Calculated properties

Crystal  Case  Functional  Result
single Ga-for-Ta substitution 3.3 Å deep in the N-terminated ε-TaN(10-11) slab  -  rev-vdW-DF2  z(Ga) − z(top atoms of clean surface) -3.05 Å; Ga displacement from the ideal lattice site 0.34 Å; shortest Ga–N distance 1.99 Å; shortest Ga–Ta distance 2.65 Å; net charge on gallium (Bader partitioning) 0.99 e; largest atomic displacement in the host lattice 0.14 Å
Ga substituting for one Si atom in the top layer of the Ni/Si-terminated NiSi(010) surface  axis convention b < a < c  rev-vdW-DF2  z(Ga) − z(top atoms of clean surface) 0.18 Å; Ga displacement from the ideal lattice site 0.21 Å; shortest Ga–Ni distance 2.41 Å; shortest Ga–Si distance 2.75 Å; net charge on gallium (Bader partitioning) 0.29 e; largest atomic displacement in the host lattice 0.07 Å